Relaxed structures from a DFT study of these cases:
- bulk wurtzite Al0.67Sc0.33N; ordered alloy with zigzag chains of the rarer cation, stress-free
- bulk CsCl-type RhAl; stress-free
- a shorted capacitor of wurtzite Al0.67Sc0.33N (0001) between Rh-ended RhAl(001) electrodes; 8 cation planes thick, ordered alloy with zigzag chains of the rarer cation, CsCl-type RhAl strained to fit the film, abrupt single-domain model

They can include metastable forms, forms that only their symmetry keeps from distorting, and reference structures, such as a clean host or a free molecule. Many lattices were held, and may come from another functional. Learned potentials proposed many of the starting structures, and made any amorphous part.

A periodic stack of film and electrode (78 Al, 72 N, 40 Rh and 24 Sc atoms), relaxed in r2SCAN+rVV10 with its third lattice vector free:
214
Lattice="5.6364 0 0 -2.8182 14.7152 0 -1.446 -6.5627 30.9931" pbc="T T T"
Al 2.8 1.776 0.04
Al -0.017 3.39 0.026
Al 0.037 13.154 0.043
Al 2.855 11.679 0.053
N 2.883 1.91 1.938
N 0.07 3.28 1.927
N 0.095 6.819 1.881
N 2.886 8.142 1.877
N 2.923 11.766 1.937
N 0.115 13.049 1.934
N 2.66 5.035 2.147
N -0.148 0.164 2.168
N -0.149 9.927 2.151
Sc 1.948 0.111 2.398
Sc -0.88 5.056 2.409
Sc 1.954 9.96 2.352
Al 4.665 1.839 2.515
Al 1.844 3.352 2.516
Al 1.851 6.722 2.504
Al -0.967 8.245 2.477
Al -0.939 11.621 2.5
Al 1.876 13.188 2.52
N 4.589 1.939 4.4
N 1.77 3.26 4.402
N 1.77 6.827 4.386
N -1.05 8.138 4.366
N -1.025 11.725 4.387
N 1.791 13.073 4.401
N 2.023 0.132 4.605
N -0.806 5.047 4.603
N 2.028 9.944 4.565
Sc -0.076 0.147 4.842
Sc -0.068 9.931 4.81
Sc 2.738 5.044 4.857
Al 2.817 1.821 4.977
Al -0.004 3.368 4.984
Al 0 6.724 4.979
Al 2.821 8.264 4.963
Al 2.832 11.625 4.958
Al 0.013 13.161 4.973
N 2.901 8.158 6.85
N -2.736 11.725 6.842
N 2.894 1.925 6.864
N 0.075 3.269 6.87
N 0.085 6.825 6.865
N 0.083 13.058 6.855
N -0.162 0.137 7.046
N -0.153 9.94 7.021
N 2.667 5.045 7.067
Sc 1.931 0.126 7.296
Sc -0.885 5.05 7.337
Sc 1.932 9.947 7.304
Al 4.679 -1.551 7.423
Al -0.963 1.815 7.43
Al 1.856 3.365 7.436
Al 1.863 6.726 7.444
Al -0.959 8.274 7.429
Al -0.961 11.614 7.416
N 4.602 -1.659 9.312
N -1.036 1.916 9.315
N 1.778 3.268 9.323
N 1.793 6.822 9.336
N -1.029 8.172 9.315
N -1.041 11.719 9.301
N 2.007 0.126 9.486
N 2.018 9.94 9.499
N -0.806 5.054 9.571
Sc -0.078 0.122 9.783
Sc 2.737 5.039 9.808
Sc -0.065 9.958 9.793
Al 2.817 -1.554 9.876
Al 2.813 1.802 9.865
Al 0 3.352 9.896
Al 0.014 6.748 9.906
Al 2.835 8.278 9.902
Al -2.811 11.614 9.898
N 2.884 1.9 11.734
N 2.886 -1.659 11.755
N 0.079 3.251 11.784
N 0.109 6.861 11.799
N 2.925 8.173 11.79
N -2.74 11.711 11.791
N -0.165 0.119 11.999
N -0.142 9.967 11.973
N 2.678 5.031 12.077
Sc -0.831 5.062 12.214
Sc 1.947 0.116 12.255
Al -0.996 1.811 12.339
Sc 1.932 9.942 12.297
Al 4.646 -1.577 12.365
Al 1.857 3.307 12.352
Al 1.881 6.754 12.376
Al -0.941 8.306 12.387
Al -0.96 11.631 12.388
N 4.543 -1.701 14.248
N -1.111 1.941 14.206
N 1.778 3.211 14.235
N 1.774 -2.972 14.278
N 1.83 6.822 14.273
N -1.006 8.217 14.27
N 2.022 0.116 14.43
Sc 2.761 4.996 14.518
N -0.775 5.089 14.457
N 2.011 9.916 14.493
Sc -0.103 0.125 14.592
Al -0.008 -3.096 14.844
Al -0.013 3.335 14.755
Al 0.043 6.787 14.832
Sc -0.071 9.999 14.842
Al 2.797 -1.531 14.924
Al 2.791 1.773 14.906
Al -2.773 8.264 14.881
N -0.268 0.112 16.622
N 0.017 3.188 16.578
N 0.046 -2.987 16.704
N 0.184 6.945 16.719
N 2.815 1.82 16.849
N -2.655 8.142 16.782
N 2.844 -1.628 16.892
N -0.163 10.04 17.034
Sc -0.708 5.06 17.096
Al -0.957 1.74 17.245
Al -0.942 -1.5 17.271
Al 1.918 6.684 17.35
Sc 1.964 9.93 17.269
Sc 1.668 0.097 17.361
Al -0.903 8.338 17.423
Al 1.74 -3.042 17.51
Al 1.576 3.087 17.575
Rh 2.922 4.848 18.586
Rh 3.089 1.677 19.321
Rh 3.078 -1.401 19.375
Rh 0.261 4.572 19.437
Rh -2.558 7.554 19.423
Rh 0.209 10.342 19.39
Rh 0.288 -1.375 19.494
Rh 0.29 1.699 19.475
Rh 0.263 7.421 19.472
Rh -2.542 10.431 19.553
N -2.569 4.558 20.653
Al -1.146 0.165 20.799
Al 1.687 0.175 20.811
Al -1.183 3.167 20.847
Al -1.167 -2.833 20.855
Al 1.685 -2.809 20.901
Al 1.711 3.157 20.865
Al -1.201 5.971 20.857
Al 1.703 5.964 20.896
Al -1.147 8.914 20.922
Al 1.656 8.925 20.894
Rh 3.074 -4.297 22.437
Rh 3.083 -1.323 22.411
Rh 3.085 1.639 22.42
Rh 0.253 -4.29 22.507
Rh 0.259 -1.323 22.473
Rh 0.261 1.636 22.478
Rh -2.564 7.461 22.52
Rh 0.256 7.459 22.5
Rh 0.25 4.56 22.554
Rh -2.561 4.566 22.75
Al 1.658 0.156 23.949
Al -1.151 -2.806 23.96
Al 1.662 -2.806 23.96
Al -1.142 0.158 23.953
Al -1.135 3.062 24.049
Al 1.647 3.064 24.042
Al -1.152 8.957 24.001
Al 1.663 8.955 24.004
Al -1.139 6.038 24.095
Al 1.649 6.035 24.094
Rh 0.256 -4.281 25.519
Rh 3.072 -4.263 25.491
Rh 0.254 -1.339 25.481
Rh 3.07 -1.332 25.463
Rh 0.255 1.613 25.539
Rh 3.068 1.593 25.492
Rh -2.563 4.533 25.597
Rh 0.259 4.553 25.598
Rh -2.563 7.507 25.58
Rh 0.254 7.525 25.565
Al -1.176 0.13 27.022
Al 1.677 0.114 27.05
Al -1.139 -5.735 27.15
Al 1.668 -5.723 27.128
Al -1.157 -2.786 27.054
Al 1.67 -2.771 27.077
Al -1.157 3.074 27.146
Al 1.678 3.068 27.143
Al -1.151 5.999 27.134
Al 1.683 6.014 27.142
Rh 3.087 -4.303 28.491
Rh 0.263 -4.098 28.525
Rh 3.103 -1.361 28.518
Rh 0.237 -1.215 28.491
Rh 0.245 1.497 28.514
Rh -2.553 1.569 28.468
Rh -2.534 4.63 28.544
Rh 0.274 7.351 28.527
Rh -2.517 7.627 28.607
Rh 0.292 4.362 28.672
N 0.305 0.222 30.309
N 3.118 -4.604 30.513
N 0.305 -3.34 30.477
N -2.501 1.577 30.494
N -2.446 5.125 30.535
N 0.369 6.582 30.47
N 0.576 -6.476 30.742
N -2.265 -1.519 30.687
N 0.58 3.443 30.76
Sc 4.149 -6.354 30.949
Sc 1.314 -1.56 30.949
Sc -1.496 3.345 30.925
Al -1.455 0.13 30.978
Al 1.357 1.712 30.975
